- LiCo(SO$_4$)$_2$ [#12], element: Li: r²SCAN+U theoretical band gap with all the Li removed 0.00 eV